DFT results

* Sb2Te3 on MoO3: r²SCAN+rVV10 (remark: unreliable, as it has next to no gap) binding energy 15.9 meV/Å², spacing 3.08 Å
* CdS1−xSex (x = 0.5)/CdS heterojunction, (110) orientation, at the in-plane lattice constant of InP: HSE06 + SOC electron barrier from the first layer into the second 0.0235 eV, hole barrier from the first layer into the second 0.393 eV, calculated first layer's gap 1.67 eV, calculated second layer's gap 2.09 eV
* β′-TaRu(101) covered by trigonal Sb2Te(0001): r²SCAN+rVV10 work of separation 1.79 J/m², shortest distance across 2.62 Å, contact potential -0.250 eV
* orthorhombic Sr2PdO3(001) covered by fcc Al(110): r²SCAN+rVV10 shortest distance across 1.80 Å, interface dipole 2.05 eV
* Si1−xGex (x = 0.5625)/Ge heterojunction, (001) orientation, at the in-plane lattice constant of Si0.25Ge0.75: HSE06 + SOC electron barrier from the first layer into the second 0.228 eV, hole barrier from the first layer into the second -0.378 eV, calculated first layer's gap 0.855 eV, calculated second layer's gap 0.704 eV
* orthorhombic LaYO3(100)/tetragonal ZnSnAs2(110) heterojunction: r²SCAN+rVV10 with HSE06 band edges valence offset (film less substrate) -2.45 eV, conduction offset (film less substrate) 3.26 eV
* Fm-3m Al(100) on F-43m TaRuSb(100): r²SCAN+rVV10 (remark: this method failed a lab check: work of separation) work of separation 2.95 J/m²
* HfSSe on In2Se3-tet: r²SCAN+rVV10 with HSE06 band edges electron barrier from the lower sheet into the upper -0.761 eV
* P-3m1 SiTe2(0001) on P-3m1 PtS2(0001): r²SCAN+rVV10 shortest distance across 3.57 Å, interface dipole -0.379 eV
* Ni2Ge on Ge(001): DFT-r2SCAN interface energy 1.00 J/m²
* tetragonal Cu2HgSiTe4(110)/hexagonal WSe2(0001) heterojunction: r²SCAN+rVV10 with HSE06 band edges valence offset (film less substrate) 0.492 eV, conduction offset (film less substrate) -0.230 eV
* GaGeTe/PtSeTe bilayer: r²SCAN+rVV10 binding energy 13.2 meV/Å², spacing 3.90 Å, interface dipole -0.0775 eV